Computed values

Q: What does r2SCAN+rVV10 give for an S atom (bonded to 2 O, and to 2 Ru of the surface) of intact adsorbed SO2 on Ru(0001) with 1 ML of H in fcc sites (adsorbate coverage of 0.99 per nm²) (remark: a bond of the surface opens)?
A: The shortest bond length S-O is 1.45 Å, the longest bond length S-O is 1.51 Å, the shortest bond length S-Ru (to the surface) is 2.29 Å, the longest bond length S-Ru (to the surface) is 2.30 Å and the height above the adsorbate-free surface's top heavy atom is 1.9 Å.

Task: estimate the transition-state theory with Eckart tunneling on r2SCAN-D4//ωB97X-D3(BJ) result for the gas-phase ligand exchange MoO2I2 + Al(C2H5)3 → MoO2(C2H5)I + Al(C2H5)2I (remark: not checked against measurements; overstated, as the saddle lies below the reactants).
Answer: log10 of the rate constant in cm³ molecule⁻¹ s⁻¹ (100 °C, high-pressure limit) -10.4, log10 of the rate constant in cm³ molecule⁻¹ s⁻¹ (200 °C, high-pressure limit) -11.7, log10 of the rate constant in cm³ molecule⁻¹ s⁻¹ (300 °C, high-pressure limit) -12.5 and log10 of the rate constant in cm³ molecule⁻¹ s⁻¹ (400 °C, high-pressure limit) -13.1

Q: What does optB88-vdW//rev-vdW-DF2 give for the reaction Ni(CH2CHCH2)(Cp)* → Ni(cyclo[CCHCHCHCH])(CH2CHCH2)* + H* on Ni/Si-terminated NiSi(111) precovered with 3.5 CH3 per nm² (cell cross-section 1.16 nm^2) (remark: the same calculation in rev-vdW-DF2 missed its lab check on clean surfaces' barriers; the layer rearranges into a higher form than its reference, and a lower one may exist; the barrier may be far too high, as the path may not begin at the reactant's lowest pose)?
A: The activation barrier from the adsorbed reactant is 1.27 eV.

Task: estimate the r2SCAN ΔSCF on r2SCAN+rVV10 geometries result for a surface Zn atom (bonded to 3 O, and to C of the adsorbate; 1.0 Å below the adsorbate-free surface's top heavy atom) beside reacted GaEt3 (split into C4H10Ga (on O) and C2H5 (on Zn)) on hydroxylated wurtzite ZnO(0001), with 5.6 bridging OH per nm² (coverage 0.92 per nm²) (remark: its lab check passed, but had no case like this; the slab has an unscreened polarization field; other products may be lower).
Answer: final-state (screening) part of the Zn 2p3/2 shift (relative to the substrate's own line) -0.28 eV

Task: estimate the rev-vdW-DF2 on r2SCAN+rVV10 geometries result for the reaction Si-Si + HCl → Si-Cl + H-Si of one molecule with one Si-Si bond in a-SiO_x with x = 1.5 (simulation cell: Si44O66) (one scissile bond of 2.38 Å chosen for a low-energy transition state, 3 O and 1 Si around the attacked Si, 2 O and 2 Si around the leaving Si at 108°, 108° and 115° to the scissile bond) (remark: the same calculation in r2SCAN+rVV10 missed its lab check on reaction energies; the glass is a bond-switching model).
Answer: reaction energy (from the free gas and the empty glass, negative if favourable) -0.59 eV

Task: estimate the r2SCAN+rVV10//rev-vdW-DF2 result for Mo adatom on Si-precovered (14.8 per nm²), Si-terminated Mo3Si(110) (cell cross-section 1.35 nm^2) (remark: the same calculation in rev-vdW-DF2 missed its lab check on clean surfaces; the layer has a lower arrangement that the search missed).
Answer: formation energy (against Mo(s)) 0.47 eV and change in adsorption energy from the clean surface (positive if weaker) -0.80 eV

Q: What does G0W0@ωB97X-D3(BJ)//ωB97X-D3(BJ) give for gaseous TeCl (name: tellurium monochloride) (remark: not checked against measurements)?
A: The binding energy of occupied level 7 (counted from the highest, with levels of like energy grouped) is 13.3 eV, the binding energy of occupied level 8 (counted from the highest, with levels of like energy grouped) is 19.0 eV, the binding energy of occupied level 9 (counted from the highest, with levels of like energy grouped) is 19.9 eV and the binding energy of occupied level 10 (counted from the highest, with levels of like energy grouped) is 25.6 eV.

Q: What does transition-state theory on r2SCAN on r2SCAN+rVV10 geometries give for one He atom in amorphous phase of WO3 (remark: not checked against measurements; a learned potential made the glass; its cells are open ones, with large voids; may be far too high, as there is hardly a barrier; uncertain by an order of magnitude or more; a real film may be far more permeable; in some cells the top is approximate, as no saddle converged, or the barrier is only a lower bound for its path, or a lower path may be missing)?
A: The log10 of the permeability in mol/(m s Pa) (dilute gas, 25 °C, median over 3 cells) is -12.0, the log10 of the permeability in mol/(m s Pa) (dilute gas, 200 °C, median over 3 cells) is -11.9 and the log10 of the permeability in mol/(m s Pa) (dilute gas, 400 °C, median over 3 cells) is -11.8.

Task: estimate the hybrid DFT (HSE06) result for a complex of hydrogen with silicon-site nitrogen close to where HfO2 meets (001)-oriented Si (depth 2.1 Å in the Si, upper (001) face against HfO2, interface 1) (remark: one site in one model; includes a wider rearrangement of the stack; its depth differs with its charge; this method missed its lab check).
Answer: transition level above valence band of Si (+2/0) 0.26 eV

Task: estimate the HISS result for S at the Si site with added H near the SiO2/Si(001) interface, interface structure 3 (distance from interface 1 into the Si: 3.7 Å) (remark: one site in one model; not checked against measurements).
Answer: binding energy (positive if bound) relative to a free H atom (charge +1 before and after) 2.99 eV, binding energy (positive if bound) relative to a free H atom (charge 0 before and after) 2.52 eV, binding energy (positive if bound) relative to a free H atom (Fermi level at the VBM of Si) 2.99 eV, binding energy (positive if bound) relative to a free H atom (Fermi level at mid-gap of Si) 2.99 eV and binding energy (positive if bound) relative to a free H atom (Fermi level at the CBM of Si) 2.61 eV

Q: What does DFT (r2SCAN) give for interstitial H at the Ga core of the vacancy-type Frank partial dislocation in GaAs (F-43m, no. 216) (Burgers vector b = 1/3⟨111⟩, dislocation line ∥ ⟨110⟩, stacking fault plane (111), most stable core found, defect spacing along the line 16.0 Å)?
A: The distance from H to its nearest atom (at the core, charge +1) is 1.69 Å, the Löwdin charge of H (at the core, charge +1) is -0.12 e, the distance of its best site from the core's centre (charge +1) is 3.1 Å and the excess Voronoi volume of its best site in the clean core (charge +1) is 0.2 %.

Task: estimate the RPBE//rev-vdW-DF2 result for SiHCl3* → SiCl3* + H* on Si-terminated PtSi(011) (b < a < c) with 15.8 Si nm⁻² preadsorbed (cell cross-section 1.58 nm^2) (remark: the saddle has no imaginary mode on a rigid slab; the search may have missed a lower arrangement of the layer; the clean surface was searched harder than the layer; it binds differently on the clean surface).
Answer: energy of the transition state less that on the clean surface, both relative to the gas 0.75 eV

Task: estimate the RPBE//rev-vdW-DF2 result for IrO adsorbed on Ir(100) (remark: the same calculation in rev-vdW-DF2 missed its lab check).
Answer: formation energy (against Ir(s), H2O(g) and H2(g)) 0.21 eV

Q: What does r2SCAN+rVV10 give for an N atom (bonded to 2 C and Hf; one of 2 alike) of intact adsorbed Hf(NMe2)4 on hydroxylated monoclinic ZrO2(-111), with 4.5 bridging OH per nm² (coverage 0.75 per nm²) (remark: a bond of the surface opens)?
A: The shortest bond length N-C is 1.44 Å, the longest bond length N-C is 1.45 Å, the bond length N-Hf is 2.06 Å and the height above the adsorbate-free surface's top heavy atom is 3.4 Å.

Q: What does r2SCAN on HSE06 geometries give for a selenium-for-carbon substitution (Se_C) in 4H-SiC (4H polytype, charge +1, spin 1/2, on the hexagonal site of C, about Cs symmetry, nucleus: Se with 4 Si at 2.24 to 2.35 Å, part of the defect, 2.35 Å from the atom with the most spin) (remark: the isotropic part lacks core polarization; in a test radical the isotropic part was over 25% off the all-electron value)?
A: The isotropic ⁷⁷Se hyperfine coupling a is 266 MHz and the axial ⁷⁷Se hyperfine coupling b (A∥ = a + 2b) is 6.36 MHz.

Q: What does DFT (r2SCAN) give for a Ga dangling bond with three As back-bonds plus an added F atom near the interface between HfO2 and GaAs(110) (0.9 Å below interface 1 on the GaAs side, top HfO2/GaAs(110) interface) (remark: one site in one model; the site was built around H, so may be tight; a lower structure may be missing; the passivant also bonds to other atoms; not checked against measurements)?
A: The binding energy (positive if bound) relative to a free F atom (charge 0 before and after) is 6.07 eV, the binding energy (positive if bound) relative to a free F atom (Fermi level at the VBM of GaAs) is 5.35 eV, the binding energy (positive if bound) relative to a free F atom (Fermi level at mid-gap of GaAs) is 5.77 eV and the binding energy (positive if bound) relative to a free F atom (Fermi level at the CBM of GaAs) is 6.06 eV.

Task: estimate the CCSD(T) with measured sublimation enthalpies and rev-vdW-DF2's formation energy of the solid result for the reaction TiI4(g) + 4 SiH3CH3(g) → TiSi2(s) + 2 SiI2(g) + 4 H2(g) + 4 CH4(g).
Answer: reaction enthalpy at 298 K 1.31 eV

Q: What does DFT (r2SCAN) give for Ca-Hf co-doped wurtzite AlN with 16.7% Ca and 16.7% Hf on the cation sites ((0001) film, εxx = εyy = -2%, single SQS cell (Al32Ca8Hf8N48), lowest unconstrained switching pathway found, 48 f.u. switched) (remark: not checked against measurements)?
A: The switching barrier is 36.9 meV per formula unit.

Q: What does r2SCAN+rVV10 give for a substrate-free ZrO2 film with a thickness of 6 cation layers, cut parallel to the (100) plane of the polar Pca21 crystal (polar axis c, 1×2 cell, bare, doped with 1 Y for Zr and 1 interstitial H per 51 Å² cell, dopants in the middle layers) (remark: not checked against measurements; the doped film is only metastable; the k-mesh can miss a band edge)?
A: The ionisation energy (face with the higher vacuum level) is 7.58 eV, the ionisation energy (face with the lower vacuum level) is 7.22 eV, the electron affinity (face with the higher vacuum level) is 3.91 eV, the electron affinity (face with the lower vacuum level) is 3.55 eV and the calculated band gap (counting any surface states) is 3.67 eV.

Q: What does r2SCAN+rVV10 give for the etch step *YBr + HBr(g) → *YBr-Br + H (on 1 O) (HBr splitting its H-Br bond; once the site has reacted with 1 HBr) on bare (111)-oriented bixbyite Y2O3 surface (supercell cross-section 1.94 nm²)?
A: The length of the new Y-Br bond in the product is 2.97 Å.

Task: estimate the LAK on r2SCAN+rVV10 geometries result for hexagonal MoTe2 (2H, P63/mmc) with 12.5% Nb occupancy of the Mo site (1.6×10²¹ Nb atoms/cm³) (layered bulk, neutral dopants in a periodic supercell, undoped r2SCAN+rVV10 lattice parameters, without SOC) (remark: not checked against measurements; the band is ill-defined at some k-points; the mass is rough, as the band is strongly mixed).
Answer: band velocity relative to the undoped band's (corrected for the array's band folding, at the Fermi surface) 0.92

Q: What does DFT (r2SCAN) give for an interstitial sulfur atom (S_i) in ZrSi2 (Cmcm, no. 63) (most stable site, S takes a site of Si and pushes that atom out, S next to 3 Si and 4 Zr, host Si displaced off the lattice sites) (remark: rough, from a coarse k-mesh)?
A: The relaxation volume is 17.4 Å³.

Q: What does r2SCAN + transition-state theory with a kT/h prefactor give for a threefold-coordinated Ge with a dangling bond, bonded to two Ge and one Si, near the interface of SiO2 on strain-relaxed Si0.25Ge0.75(001) (0.5 Å into the Si0.25Ge0.75 from interface 2, total charge 0, reaction: Ge• + HF → Ge-F + H) (remark: one path at one site in one model; the released atom ends up bonded, not free; not checked against measurements)?
A: The log10 of the zero-point-corrected forward rate per second (at 125 °C) is -1.5, the log10 of the zero-point-corrected forward rate per second (at 400 °C) is 4.6, the log10 of the zero-point-corrected reverse rate per second (at 125 °C) is -4.9 and the log10 of the zero-point-corrected reverse rate per second (at 400 °C) is 2.6.

Task: estimate the DFT (r2SCAN) result for an O atom (bonded to 1 Ga and 3 Zn; 3.29 Å from the defect) at interstitial H (charge +1; as a hydroxyl; nearest metals Zn at 2.4 Å, Ga at 2.4 Å, Ga at 2.5 Å, Zn at 2.6 Å and Ga at 2.7 Å) in amorphous Ga-Zn oxide (Ga:Zn = 2:1) (remark: not checked against measurements; a learned potential made the glass; without the cell's charged background, about 0.2 eV higher per unit of positive charge; with the core hole its sign may differ).
Answer: initial-state O 1s binding-energy shift (relative to its element's mean in the defect-free film) 0.30 eV and initial-state O 1s binding-energy shift (relative to the same atom without the defect) 0.18 eV

Task: estimate the transition-state theory on r2SCAN+rVV10 with RPBE's prefactor result for a single Mo adatom at a B step (with a triangular microfacet) of fcc Co(111) (remark: this method missed its lab check on barriers; the adatom is metastable, as it's lower once it enters or rearranges the surface; functionals disagree on its spin; the prefactor is assumed, and may be tenfold off; only a scale, as the barrier is under 3 kT).
Answer: rate per path of descending the step by exchange (250 °C) 1.7e+11 s⁻¹ and rate per path of descending the step by exchange (400 °C) 3.3e+11 s⁻¹

Task: estimate the RPBE result for W at the Σ27 (115) symmetric tilt grain boundary (tilt axis [1-10]) in fcc Cu (area per solute atom of 1.00 nm²) (remark: the same calculation in r2SCAN missed its lab check).
Answer: segregation energy from a substitutional site in bulk Cu (negative if bound) (most stable site) -0.26 eV

Task: estimate the r2SCAN ΔSCF on r2SCAN+rVV10 geometries result for a C atom (bonded to 3 H and O; C-O 1.44 Å) of intact adsorbed SiPh(OMe)3 on amorphous Al2O3 with 7.2 OH groups/nm² (adsorbate coverage of 0.45 per nm²) (remark: its lab check passed, but had no case like this; one small patch, and a learned potential made the glass; the surface is metastable, as it has a lower form).
Answer: core-level C 1s binding energy (from the vacuum level of the adsorbate-free surface, calibrated to one measured line) 291.99 eV

Q: What does binary-encounter-Bethe (BEB) theory on G0W0 levels//ωB97X-D3(BJ) give for gaseous Se(NCO)2 (name: bis(isocyanato)selenium) (remark: not checked against measurements)?
A: The total electron-impact ionization cross section at 10 eV is 0.104 Å², the total electron-impact ionization cross section at 12 eV is 0.490 Å², the total electron-impact ionization cross section at 15 eV is 1.56 Å², the total electron-impact ionization cross section at 20 eV is 3.93 Å², the total electron-impact ionization cross section at 30 eV is 7.89 Å² and the total electron-impact ionization cross section at 50 eV is 11.6 Å².

Task: estimate the PBEsol (partly with r2SCAN force constants) + T-matrix and Boltzmann transport result for an interstitial aluminum atom (Al_i) in wurtzite GaN (P63mc, no. 186) (defects of charge +1 at 1 × 10²⁰ cm⁻³, no scattering by free electrons or holes) (remark: the same calculation in r2SCAN missed its lab check on dopants that give free carriers; the defect's scattering is probably a little low; rough, as an atom is too loosely held to be harmonic).
Answer: mean phonon-defect scattering rate (1 THz) 0.44 ns⁻¹, mean phonon-defect scattering rate (1.5 THz) 29 ns⁻¹, mean phonon-defect scattering rate (2 THz) 45 ns⁻¹, mean phonon-defect scattering rate (3 THz) 16 ns⁻¹, mean phonon-defect scattering rate (4 THz) 85 ns⁻¹ and mean phonon-defect scattering rate (6 THz) 100 ns⁻¹

Q: What does DFT (r2SCAN) give for Fe on Ga's site with added H near the interface of Si3N4 on the polar faces of GaN (3.2 Å into the GaN from interface 1, the Ga face, (0001), of GaN against Si3N4) (remark: one site in one model; its depth differs with its charge; not checked against measurements)?
A: The transition level above valence band of GaN (+1/0) is 0.91 eV.

Task: estimate the transition-state theory on PBEsol with r2SCAN+rVV10's prefactor result for isolated Co(ads) at step B (triangular microfacet) of Au(111) (remark: the same calculation in r2SCAN+rVV10 missed its lab check on barriers).
Answer: rate per path of hopping on the terrace (25 °C) 3.6e+10 s⁻¹ and rate per path of hopping on the terrace (100 °C) 7.7e+10 s⁻¹

Task: estimate the PBEsol ΔSCF on r2SCAN+rVV10 geometries result for an N atom (bonded to C and W; one of 2 alike) of intact adsorbed W(NtBu)2(NMe2)2 on hydroxylated monoclinic HfO2(-111) surface (2.3 terminal OH/nm², 2.3 bridging OH/nm²) (adsorbate coverage of 0.57 per nm²) (remark: not checked against measurements; at best metastable, as a reacted form is lower).
Answer: core-level N 1s binding-energy shift (relative to N bonded to C and W in gaseous W(NtBu)2(NMe2)2) 0.19 eV